r2SCAN+U run on MgFe2PtO6 [R3], (01-12) surface plane finished: surface energy = 1.49 J/m2
r2SCAN+rVV10 run on SiNOF5 [P1], (120) surface plane finished: surface energy = 0.18 J/m2
DFT-r2SCAN run on SmNiB4 [Pbam], (021) surface plane, without spin polarization finished: surface energy = 1.89 J/m2
r2SCAN+rVV10 run on ZrPd2Be3 [P6/mmm], (21-30) surface plane finished: surface energy = 2.32 J/m2
DFT-r2SCAN run on fluorite-type CuAl2 [Fm-3m], (111) surface plane finished: surface energy = 1.42 J/m2
DFT-r2SCAN run on BaSrSn [Pnma], (011) surface plane finished: surface energy = 0.56 J/m2
DFT-r2SCAN run on LaPd2Cd3 [P6/mmm], (11-21) surface plane finished: surface energy = 0.91 J/m2
DFT-r2SCAN run on Bi4In8Ga4O21 [Cm], (001) surface plane finished: surface energy = 0.56 J/m2